Computed values

[r2SCAN] Ca₂Ag₃Ga (Cm): calculated density = 5.831 g cm⁻³, average nearest-neighbour interatomic distance = 2.818 Å, lattice constant a = 10.62 Å, cell length b = 4.693 Å, lattice constant c = 7.341 Å, lattice angle β of the conventional cell = 132.5 deg
[r2SCAN] Pt3Rh (Pm-3m): calculated density = 19.18 g cm⁻³, average nearest-neighbour interatomic distance = 2.762 Å, lattice constant a = 3.906 Å, average distance from the Pt site to its 12 nearest neighbors = 2.762 Å
[HSE06] Fr₂BaPbF₆ (R3): calculated density = 6.139 g cm⁻³, average nearest-neighbour interatomic distance = 2.604 Å, lattice constant a = 7.051 Å, lattice constant c = 17.05 Å, mean interatomic distance between lead and its 6 nearest neighbouring atoms = 2.463 Å, mean interatomic distance between barium and its 6 nearest neighbouring atoms = 2.570 Å
[PBEsol] TaOsRh₂ (P4/mmm): calculated density = 16.65 g cm⁻³, average nearest-neighbour interatomic distance = 2.721 Å, lattice constant a = 3.848 Å, lattice constant c = 3.885 Å, average distance from the Os site to its 12 nearest neighbors = 2.730 Å
[r2SCAN] WIrCu (P4/nmm): calculated density = 17.47 g cm⁻³, average nearest-neighbour interatomic distance = 2.594 Å, lattice constant a = 2.776 Å, lattice constant c = 10.84 Å, average distance from the W site to its 12 nearest neighbors = 2.794 Å
[r2SCAN] CaIn₂P₂ (R3̄m): calculated density = 4.428 g cm⁻³, average nearest-neighbour interatomic distance = 2.686 Å, lattice constant a = 4.054 Å, lattice constant c = 26.22 Å, average distance from the Ca site to its 6 nearest neighbors = 2.951 Å
[r2SCAN] ZrCu₂Cd (Fm3̄m): calculated density = 8.575 g cm⁻³, average nearest-neighbour interatomic distance = 2.750 Å, lattice constant a = 6.351 Å, average distance from the Cd site to its 8 nearest neighbors = 2.750 Å
[r2SCAN] V4WCr (P4/mmm): calculated density = 9.124 g cm⁻³, average nearest-neighbour interatomic distance = 2.574 Å, lattice constant a = 2.989 Å, lattice constant c = 8.956 Å, average distance from the V site to its 14 nearest neighbors = 2.761 Å